DFT results

LiVN2 (space group I-42d)
functional: TASK
calculated widest band gap in the vicinity of the Fermi level: 1.936 eV
calculated HOMO-LUMO energy gap ΔEHL: 1.936 eV

rocksalt PbSe, Be-on-Pb substitution (Be_{Pb}), substitution level 1/16
functional: optPBE-vdW
substitutional energy: 0.4 eV

TaNb3C2 (space group Pmn21), neutral C vacancy (next to 4 Nb and 2 Ta), 24-atom cell, from the pure elements
functional: PET-OMat-S (machine-learned potential)
defect formation energy: 2.8 eV

BiTaO4 (space group P-1), Ru-on-Ta substitution (Ru_{Ta}) (site 1 of 2), substitution level 1/4
functional: BLYP
remark: doubtful: it includes the strain energy of another functional's geometry
substitutional energy: 7.7 eV